First-principles data

Compound & Case & Method & Remark & Result \\
\hline
cation-anion co-doped ZrO2 (Al on 3.12% of metal sites, Cl on 1.56% of anion sites) in the antipolar orthorhombic Pbca phase & stress-free, one quasi-random Zr31AlO63Cl cell & r2SCAN+rVV10 & - & average Bader charge of Al 2.58 e; average Bader charge of Zr 2.69 e; average Bader charge of O -1.35 e; average Bader charge of Cl -0.78 e \\
layered hexagonal AlN alloyed with Be and Ge (16.7% and 16.7% of the cation sublattice, respectively), flat layers imposed & stress-free, one quasi-random Al32Be8Ge8N48 cell & r2SCAN+rVV10 & - & average Bader charge of Al 2.52 e; average Bader charge of Be 1.75 e; average Bader charge of Ge 2.15 e; average Bader charge of N -2.33 e \\
layered hexagonal (held flat) Al0.75Sc0.25N with Hf on 6.25% of the cation sites and compensating vacancies on 2.08% of the cation sites & clamped to the wurtzite phase's (0001) plane at -1% biaxial strain, one quasi-random Al32Sc12Hf3N48 cell & r2SCAN+rVV10 & - & average Bader charge of Al 2.52 e; average Bader charge of Sc 1.85 e; average Bader charge of Hf 2.33 e; average Bader charge of N -2.29 e \\
layered hexagonal AlN alloyed with Ca and Ti (16.7% and 16.7% of the cation sublattice, respectively), flat layers imposed & clamped to the wurtzite phase's (0001) plane at -1% biaxial strain, one quasi-random Al32Ca8Ti8N48 cell & r2SCAN+rVV10 & - & average Bader charge of Al 2.51 e; average Bader charge of Ca 1.37 e; average Bader charge of Ti 2.02 e; average Bader charge of N -2.24 e \\
layered hexagonal AlN alloyed with Mg and Ti (8.33% and 8.33% of the cation sublattice, respectively), flat layers imposed & clamped to the wurtzite phase's (0001) plane at -1% biaxial strain, one quasi-random Al40Mg4Ti4N48 cell & r2SCAN+rVV10 & - & average Bader charge of Al 2.52 e; average Bader charge of Mg 1.69 e; average Bader charge of Ti 2.04 e; average Bader charge of N -2.42 e \\
Zn/Hf co-doped rocksalt Al0.75Sc0.25N with 2.08% Zn and 2.08% Hf on the cation sites & stress-free, one quasi-random Al34Sc12HfZnN48 cell & r2SCAN+rVV10 & - & average Bader charge of Al 2.53 e; average Bader charge of Sc 1.90 e; average Bader charge of Zn 1.17 e; average Bader charge of Hf 2.42 e; average Bader charge of N -2.34 e \\
magnesium and hafnium co-doped zinc blende Al0.75Sc0.25N, 2.08 at.% Mg and 2.08 at.% Hf on the cation sublattice & stress-free, one quasi-random Al34Sc12HfMgN48 cell & r2SCAN+rVV10 & - & average Bader charge of Al 2.48 e; average Bader charge of Sc 1.86 e; average Bader charge of Mg 1.68 e; average Bader charge of Hf 2.30 e; average Bader charge of N -2.31 e \\
tetragonal (P42/nmc) ZrO2 with Al on 12.5% of the cation sites and compensating vacancies on 3.12% of the O sites & clamped to the polar phase's (001) plane at +2% biaxial strain, in its own lowest orientation, one quasi-random Zr28Al4O62 cell & r2SCAN+rVV10 & the tetragonal cell is distorted, and is tetragonal only on average & average Bader charge of Al 2.58 e; average Bader charge of Zr 2.69 e; average Bader charge of O -1.38 e \\